Calculated properties

ordered Cr2Mo0.5W0.5S2Se4 [Cm]; rVV10 (remark: doubtful: the cells may be in different spin or electronic states, so their differences needn't come from the stated change); excess enthalpy over a mechanical mixture of P3m1 Cr2MoS2Se4 and P3m1 Cr2WS2Se4 -2.325 meV per atom